Formula	Symmetry	Case	Functional	Remark	Result
As₂Bi₆SbSn₃	C2/m	-	MACE-MPA-0 (machine-learned potential)	-	bulk modulus K 46 GPa
CaPPt(110)	Pmc2₁	t_film = 11.5 Å	HSE06 hybrid DFT	-	ionization potential (IP) 3.61 eV
Fe₆GaN₂Ni	Fm-3m	neutral Ni-on-Ga antisite (Ni_Ga), supercell size: 40 atoms, reference: pure elements	DFT-LDA	-	defect formation enthalpy ΔH_f 1.18 eV
Ag₃Se₈SnY₃	R-3m	Pb-for-Ag substitution (Pb_Ag), sublattice concentration 1/6	PET-OMAD-S+D3(BJ) (machine-learned potential)	-	substitution energy -0.70 eV
Ni₄Sb₂Y(100)	P4₂/mnm	t_film = 7.4 Å	r2SCAN+rVV10	-	density of electronic states g(E) within roughly 0.2 eV on either side of the Fermi level 1.201 states/eV per atom
Au₂BrI	P4₂cm	-	rVV10	-	bulk modulus K 21 GPa
Pd₃Ta	P2₁/m	-	HSE06 hybrid DFT	-	density of electronic states g(E) within roughly 0.4 eV on either side of the Fermi level 0.328 states/eV per atom
Y2AgSe	Cmcm	(001) surface, 8.3 Å film	HISS	doubtful: it includes the strain energy of another functional's geometry	surface formation energy 1.04 J/m^2
Al₃CuRu₂(100)	P4/nmm	t_film = 10.6 Å	HSE06 hybrid DFT	-	calculated band gap E_g 0.00 eV
ZrAsS	Immm	(100) surface, 3.6 Å film	DFT (PBEsol)	-	density of electronic states g(E) within roughly 0.2 eV on either side of the Fermi level 0.086 states/eV per atom
Br₃LiSn	P2₁/m	-	r2SCAN meta-GGA	-	ΔH_f -1.27 eV atom⁻¹
Ti5TaN6	C2/m	-	r2SCAN meta-GGA	-	ΔH_f -1.81 eV atom⁻¹